Computed values

Compound & System & Theory & Remark & Result \\
\hline
the aqueous equilibrium [Sb(OH)4]⁻ + Cl⁻ + H⁺ ⇌ [SbCl(OH)3]⁻ + H2O & - & ωB97M-V/C-PCM//B3LYP-D4 with no outer waters and a literature proton hydration energy & not checked against measurements, and ωB97M-V/SMD's mean absolute error on binding constants is 8.1 log units & log_10 K (25 °C) 15.3 \\
amorphous InGaZnO4 & O atom (bonded to 3 In and 1 Ga at 1.89 to 2.50 Å), sample 7, generated by quenching, no defect introduced & r2SCAN with semicore states & such values missed their lab check; a learned potential made the glass & ¹⁷O quadrupolar coupling constant C_Q -4.02 MHz \\
gaseous Fe(CO)4(SMe2)⁻ & doublet, in loosely held pieces, anion of: tetracarbonyl(dimethyl sulfide)iron & ωB97X-D3(BJ) & - & shortest Fe–C interatomic distance 1.770 Å; iron–sulfur distance 5.311 Å \\
α-cristobalite SiO2(101) with 4.9 single silanols per nm² & reaction O-MoOCl3* + H2S → O-MoOCl2(SH)* + HCl (co-reactant's ligand exchange; following O-H* + MoOCl4 → O-MoOCl3* + HCl; the grafted Mo is bonded to one O of the surface), 1.63 nm² cell & transition-state theory on HSE06-D3(BJ)//r2SCAN+rVV10 & r2SCAN+rVV10 missed its lab check on barriers; the products lie above the transition state & base-10 logarithm of the per-site rate (s⁻¹, per free site) of barrier crossing from the gas at 1 Torr and 100 °C 0.5; base-10 logarithm of the per-site rate (s⁻¹, per free site) of barrier crossing from the gas at 1 Torr and 200 °C 0.8; base-10 logarithm of the per-site rate (s⁻¹, per free site) of barrier crossing from the gas at 1 Torr and 300 °C 0.9; base-10 logarithm of the per-site rate (s⁻¹, per free site) of barrier crossing from the gas at 1 Torr and 400 °C 1.1; log10 of the rate constant in s⁻¹ from the adsorbed state at 100 °C 5.5; log10 of the rate constant in s⁻¹ from the adsorbed state at 200 °C 6.9 \\